Computed values

[DFT-PBE] AlPtSi (space group No. 216), wavelength: 633, thickness: 10: minimum plasma energy over polarizations = 6.98 eV, power reflection coefficient at 633 nm = 43 %, localized surface plasmon resonance quality factor −ε1/ε2 at 633 nm = 0.50, lightness index L* = 61, a* (CIE 1976 L*a*b*) = 12, colour coordinate b* = -5
[DFT-r2SCAN] S5Sc4 (space group No. 87): minimum plasma energy over polarizations = 3.39 eV, flat-surface solar absorptance = 59 %, visible light transmittance of a film 200 nm thick = 20 %
[DFT-r2SCAN] half-Heusler AuMgSn: minimum plasma energy over polarizations = 6.78 eV, flat-surface solar absorptance = 34 %, localized surface plasmon resonance quality factor −ε1/ε2 at 633 nm = 1.34, power reflection coefficient at 633 nm = 62 %, visible light transmittance of a film 10 nm thick = 69 %, polarised reflectance contrast ΔR at 633 nm = 0 points
[r2SCAN+rVV10] IInLi (space group No. 63): minimum plasma energy over polarizations = 0.06 eV, flat-surface solar absorptance = 40 %, localized surface plasmon resonance quality factor −ε1/ε2 at 633 nm = 0.00, power reflection coefficient at 633 nm = 46 %, polarised reflectance contrast ΔR at 633 nm = 28 points, visible light transmittance of a film 10 nm thick = 65 %
[DFT-PBEsol] InLiMg4Sn (space group No. 123), wavelength: 250, thickness: 10: minimum plasma energy over polarizations = 3.30 eV, ratio of the second-largest to the largest principal plasma energy = 1, power reflection coefficient at 250 nm = 78 %, localized surface plasmon resonance quality factor −ε1/ε2 at 250 nm = 2.72, lightness index L* = 88, a* (CIE 1976 L*a*b*) = -4
[DFT-r2SCAN] LiTl (space group No. 221), wavelength: 532, thickness: 10: minimum plasma energy over polarizations = 8.92 eV, ratio of the second-largest to the largest principal plasma energy = 1, power reflection coefficient at 532 nm = 94 %, localized surface plasmon resonance quality factor −ε1/ε2 at 532 nm = 6.86, lightness index L* = 97, a* (CIE 1976 L*a*b*) = 0.00
[DFT-r2SCAN] In3MoNb2S6 (space group No. 189), wavelength: 633, thickness: 10: minimum plasma energy over polarizations = 1.04 eV, ratio of the second-largest to the largest principal plasma energy = 1, power reflection coefficient at 633 nm = 39 %, localized surface plasmon resonance quality factor −ε1/ε2 at 633 nm = 0.00, lightness index L* = 69, a* (CIE 1976 L*a*b*) = -1
[DFT-r2SCAN] BaCdSb2 (space group No. 139): minimum plasma energy over polarizations = 0.31 eV, flat-surface solar absorptance = 55 %, localized surface plasmon resonance quality factor −ε1/ε2 at 350 nm = 0.00, power reflection coefficient at 350 nm = 48 %, visible light transmittance of a film 10 nm thick = 47 %, polarised reflectance contrast ΔR at 350 nm = 1 points